DFT results

Within r2SCAN, B$_2$Rh$_7$Sr$_3$ [R-3m] is found to have a plasma frequency of 3.63 eV, a Fermi-surface rms average of v$_F$ of 3.84 ×10⁵ m/s, a resistivity–mean free path product (ρλ) of 15.1 ×10⁻¹⁶ Ω m², a minimum plasma frequency of 3.01 eV, a largest principal plasma frequency of 4.63 eV and a best-axis ρλ of 9.36 ×10⁻¹⁶ Ω m².
Within r2SCAN, As$_5$La [P2$_1$/m] is found to have an electron occupation of the 4p subshell per arsenic atom of 3.4 and a centroid of the occupied As 4p PDOS (E$_{VBM}$ = 0) of -3.51 eV.
Mn12O17F7 [P1] was studied in r2SCAN+U, where its net magnetization equals 1.19 μB/atom.
C$_{12}$H$_{20}$Ge$_2$O$_2$ [P2$_1$/c] was studied in r2SCAN+rVV10, where its electron effective mass m* along a direction tilted 14° from the reciprocal axis a* equals 8.5 m₀, its effective mass of electrons along the crystallographic b axis equals 19 m₀ and its electron m* at 14° relative to the c axis equals 34 m₀.